DFT results

Calculations on Mg on In's site next to a vacancy of In in bixbyite In2O3 in Ia-3 (on the In site with 6 O neighbours at a mean 2.18 Å and the In site with 6 O neighbours at a mean 2.19 Å, net spin 0 μB at charge -2 and 1 μB at charge -3, in a metastable form at charge -2) with HISS (remark: one charge is never the lowest (negative U); a lower electronic state was found; the pair isn't bound at some charges; such values missed their lab check) yield an energy released on relaxing charge state -2 from the equilibrium geometry of charge state -3 to its own of 3.43 eV. Calculations on an In–F defect pair (In_Ga–F_N) in alpha-gallium mononitride (charge 0, atom: N with 3 Ga at 1.90 to 1.92 Å and 1 In at 2.18 Å, 2.2 Å from the defect) with r2SCAN ΔSCF (remark: such values missed their lab check) yield a ΔEB(N 1s) relative to the perfect crystal of -0.58 eV, an initial-state term of ΔEB(N 1s) (defective minus perfect crystal) of -0.48 eV and a final-state term of the N 1s CLS (referenced to the defect-free bulk) of -0.10 eV. With r2SCAN+rVV10 with HSE06 band edges, we obtain for Pt on Cd's site in wurtzite CdSe in P63mc (with the pure elements as reservoirs) (remark: not checked against measurements) an E_form (EF at midgap) of 2.92 eV and a defect charge state q (EF at midgap) of 0.00 e. Calculations on the reaction O-AlCl2* + H2O → O-AlCl(OH)* + HCl (co-reactant's ligand exchange; following O-H* + AlCl3 → O-AlCl2* + HCl; the grafted Al is bonded to one O and one OH of the surface) on hydroxylated hexagonal La2O3(0001) surface with 10.0 OH/nm² (1.20 nm² supercell) with RPBE//r2SCAN+rVV10 (remark: not checked against measurements; other bonds change too) yield an E_rxn (separated products vs. separated reactants) of 0.41 eV, a reaction energy to the adsorbed product state, referenced to the separated reactants, before desorption of 0.29 eV and a desorption energy E_des (gaseous product) of 0.12 eV. Calculations on an O atom (bonded to 2 Ga and 2 Zn; to 2 Ga and 1 Zn without the defect; 2.45 Å from the defect) at interstitial H (charge -1; as a hydroxyl; nearest metals Zn at 2.5 Å, Ga at 2.5 Å, Ga at 2.5 Å, Ga at 2.6 Å and Ga at 2.8 Å) in amorphous Ga-Zn-O with Ga:Zn = 5:1 with DFT (r2SCAN) (remark: not checked against measurements; a learned potential made the glass; metals trap two of the electrons; includes a lasting rearrangement of the glass; without the cell's charged background, about 0.2 eV higher per unit of positive charge; with the core hole its sign may differ) yield an initial-state O 1s core-level binding energy shift relative to the O average in the defect-free film of -0.41 eV and a defect-induced initial-state shift in the O 1s binding energy of the same atom of -0.17 eV. With DFT (PBEsol), we obtain for an isolated H atom adsorbed on the bare (101) facet of anatase TiO2 (remark: the same calculation in r2SCAN+rVV10 missed its lab check on barriers) a minimum activation energy for surface diffusion by hopping of 0.573 eV and a hopping diffusion barrier along the second easiest direction of 1.137 eV. Calculations on the reaction SiCl3F* → SiCl2F* + Cl* on Si-terminated ZrSi2(021) (axes c < a < b) with optB88-vdW//rev-vdW-DF2 (remark: the same calculation in rev-vdW-DF2 missed its lab check; DFT didn't follow the whole path) yield an Ea from the adsorbed reactant of 0.27 eV and a transition-state energy referenced to the vapour-phase reactant of -0.19 eV. Calculations on the gas-phase reaction HfI4 + cyclo[OSiH2OSiH2OSiH2OSiH2] → Hf(OSiH2OSiH2OSiH2OSiH2I)I3 (second reactant: a molecular model of a siloxane ring of four Si; surface modeled: silica) with ωB97M-V//ωB97X-D3(BJ) (remark: not checked against measurements; the new group bends back onto the metal, which a surface may not allow) yield a ΔHr(T = 298 K) of -34.0 kJ mol⁻¹, a ΔrG(100 °C, 1 bar) of 34.5 kJ mol⁻¹, a ΔrG(200 °C, 1 bar) of 52.8 kJ mol⁻¹, a ΔrG(300 °C, 1 bar) of 70.9 kJ mol⁻¹ and a ΔrG(400 °C, 1 bar) of 88.7 kJ mol⁻¹. With HSE06-D3(BJ)//r2SCAN+rVV10, we obtain for the etch step (*Si)SiBr3 + HF(g) → *SiH + SiBr3F(g) (HF breaking the last Si-Si back bond) on Si(111), with one H on each top Si atom (1.15 nm² cell) (remark: its k-points omit Γ, so the gap may be too wide) a calculated band gap of the thin slab before the reaction step, including surface states of 1.85 eV, an E_HOMO − E_vac of the slab before reaction of -5.59 eV, a lowest unoccupied level of the slab relative to the vacuum level before reaction of -3.74 eV, a calculated band gap Eg of the thin slab after reaction (surface states included, any gas-phase product removed) of 1.85 eV, a slab HOMO energy vs. vacuum after reaction, with any gas-phase product removed of -5.29 eV and a slab LUMO energy vs. vacuum after reaction, with any gas-phase product removed of -3.44 eV. Calculations on an O atom (neighbours Ga at 1.81 Å (which has 4 O), Zn at 1.90 Å (4 O), Zn at 1.92 Å (4 O)) in amorphous InGaZnO4 of low density (4.75 g/cm³) (defect-free, quenched sample 5, 1 eV broadening, energy scale calibrated to ZnO's measured peak) with r2SCAN with half a core hole (remark: such values missed their lab check; a learned potential made the glass) yield a X-ray absorption onset E_onset at the O K edge (0.25 Mb criterion) of 532.82 eV, a centroid energy of the O K-edge absorption spectrum between 528 and 548 eV of 538.94 eV, an energy position of peak 1 of 3 in the O K-edge X-ray absorption near-edge structure of 535.9 eV, a photon energy of O K-edge absorption peak 2 of 3 of 543.3 eV and an energy of the 3rd of 3 absorption maxima at the oxygen K edge of 546.7 eV. Calculations on La on Zn's site in wurtzite ZnO in P63mc (charge +1) with HSE06 (partly with r2SCAN force constants) + T-matrix (remark: not checked against measurements; the defect's scattering is probably a little low; a charged defect's resonance can depend on the cell's size) yield a lowest resonance frequency in phonon scattering from the phase shifts, including broad resonances of 1.7 THz. Calculations on an O atom (bonded to 3 In at 2.05 to 2.18 Å) in amorphous In-Ga-O with In:Ga = 2:1 (quenched, defect-free, sample ID 6) with LAK on r2SCAN geometries (remark: such values missed their lab check; a learned potential made the glass) yield a NQCC C_Q for ¹⁷O of 4.85 MHz. With HISS, we obtain for phosphorus vacancy near the heterointerface of pseudomorphic In0.5Ga0.5As grown on InP(001) (2.3 Å into the InP from interface 1, at a site bonded to 4 In, Fermi level at the VBM of In0.5Ga0.5As, against black P) (remark: one site in one model; not checked against measurements) an E^f (q = +3) of 2.62 eV, an E^f (q = +2) of 2.76 eV, an E^f (q = +1) of 2.51 eV, an E^f (q = 0) of 3.40 eV and an E^f (q = -1) of 4.16 eV. Calculations on amorphous In-Ga oxide (In:Ga = 1:2) (defect-free, quenched sample 8) with HSE06 ΔSCF on r2SCAN geometries (remark: such values missed their lab check; a learned potential made the glass) yield a change in the site-averaged binding-energy spacing ΔEB(O 1s − In 3d) on going from crystalline In2O3 to the sample of 0.20 eV and a change in mean [BE(O 1s) − BE(Ga 2p)] vs. crystalline β-Ga2O3 of -0.11 eV. Calculations on N diffusion along the Σ7 (0001) twist grain boundary in hcp Ru with DFT (r2SCAN) (remark: this method missed its lab check) yield a nitrogen interstitial migration energy in the [3-1-20] direction of 1.66 eV and a nitrogen interstitial migration energy in the [-15-40] direction of 1.66 eV. With r2SCAN on HSE06 geometries, we obtain for Ti on Mg's site next to a vacancy of Mg in MgO in Fm-3m (charge +1, spin 1/2, about Cs symmetry, nucleus: Ti with 6 O at 1.87 to 2.11 Å, part of the defect, 4.57 Å from the atom with the most spin) (remark: HSE06, which gave the structure, may spread the hole too far) a Voronoi spin population of the atom of -0.001 electrons.